| Compound | Symmetry | Theory | Highest longitudinal-optic (LO) polar mode frequency [cm-1] |
|---|---|---|---|
| Pb2BO3Br | P321, trigonal | r²SCAN | 1272 |